1. Na₂InGaTe₄ in I4̄, No. 82: PBEsol static relative permittivity 9.9